Formula	Symmetry	Case	Method	Remark	Result	experimental value
HfZrTi2Si4	Pmmm	-	r2SCAN	-	near-Fermi-level density of states (DOS, window half-width ≈ 0.2 eV) 0.485 states/eV per atom	-
GaZn$_{2}$Mn$_{3}$	P4/mmm	-	PBE	-	near-Fermi-level density of states (DOS, window half-width ≈ 0.2 eV) 0.675 states/eV per atom; spin polarization ratio near the Fermi energy -45.23 %; largest atomic spin magnetic moment 3.018 Bohr magnetons	-
cubic perovskite RuBaO$_{3}$	Pm-3m	-	PBEsol	-	near-Fermi-level density of states (DOS, window half-width ≈ 0.2 eV) 0.708 states/eV per atom; spin polarization ratio near the Fermi energy 3.64 %; largest atomic spin magnetic moment 0.756 Bohr magnetons	-
TiWN2	R-3m	-	LDA	-	near-Fermi-level density of states (DOS, window half-width ≈ 0.2 eV) 0.525 states/eV per atom; Fermi-surface average of v$_{F}$ 6.041 10⁵ m/s	-
SnPbIn$_{2}$Li$_{4}$	R-3m	-	LDA (VWN)	-	near-Fermi-level density of states (DOS, window half-width ≈ 0.2 eV) 0.347 states/eV per atom	-
MnTe$_{2}$	P6$_{3}$/mmc	-	r2SCAN	-	near-Fermi-level density of states (DOS, window half-width ≈ 0.2 eV) 0.295 states/eV per atom; spin polarization ratio near the Fermi energy 86.21 %; largest atomic spin magnetic moment 3.405 Bohr magnetons	MnTe2 (pyrite, Pa-3): ordered moment = 5 μB (for Mn)
ordered W$_{0.8}$Mo$_{0.2}$N	P-6m2	+1% equibiaxial strain in (0001)	PBEsol	-	near-Fermi-level density of states (DOS, window half-width ≈ 0.2 eV) 0.532 states/eV per atom; ΔE vs. the undeformed cell 3.768 meV atom⁻¹; average in-plane stress (tensile positive) 6.454 GPa	-
Al$_{7}$SrBaGe	P4mm	+1% equibiaxial strain in (001)	PW91	-	near-Fermi-level density of states (DOS, window half-width ≈ 0.2 eV) 0.335 states/eV per atom	-
Ti$_{2}$CrMnO$_{6}$	R3	-	vdW-DF2	-	near-Fermi-level density of states (DOS, window half-width ≈ 0.2 eV) 0.343 states/eV per atom; spin polarization ratio near the Fermi energy -99.33 %; largest atomic spin magnetic moment 4.153 Bohr magnetons	-
CdPtSb$_{3}$	I4mm	-	PBE+D3(BJ)	-	near-Fermi-level density of states (DOS, window half-width ≈ 0.2 eV) 0.502 states/eV per atom	-
AlMg	R-3m	-	PBE	-	near-Fermi-level density of states (DOS, window half-width ≈ 0.2 eV) 0.416 states/eV per atom	-
ordered Sn$_{0.4}$Si$_{0.6}$	Imm2	+0.5% equibiaxial strain in (100)	LDA	-	near-Fermi-level density of states (DOS, window half-width ≈ 0.2 eV) 0.051 states/eV per atom; ΔE vs. the undeformed cell 0.674 meV atom⁻¹; average in-plane stress (tensile positive) 0.719 GPa	-
TiPt$_{6}$Si$_{2}$	P-6	at 9 GPa	LDA	-	near-Fermi-level density of states (DOS, window half-width ≈ 0.2 eV) 0.221 states/eV per atom	-
cubic ZrN	-	+2.4% equibiaxial strain in (001)	WC	-	near-Fermi-level density of states (DOS, window half-width ≈ 0.2 eV) 0.339 states/eV per atom; Fermi-surface average of v$_{F}$ 9.923 10⁵ m/s; ΔE vs. the undeformed cell 26.00 meV atom⁻¹; average in-plane stress (tensile positive) 13.19 GPa	-
ordered NiSe$_{0.5}$Te$_{0.5}$	P-3m1	-	PBEsol	doubtful	near-Fermi-level density of states (DOS, window half-width ≈ 0.2 eV) 0.598 states/eV per atom	-
BiAgAuPd	R-3m	at 20 GPa	PBE	-	near-Fermi-level density of states (DOS, window half-width ≈ 0.2 eV) 0.255 states/eV per atom	-